Crystal, Case, Method, q_Bader(Cr) [e], Hirshfeld moment on Cr [μB], Total magnetization [μB], Nearest-neighbor Cr–W distance [Å]
one Cr atom on free-standing monolayer 1H-WSe2 with a vacancy of one W and all its six Se neighbours, where it lands, r2SCAN+rVV10, 0.65, 3.99, 0, 3.07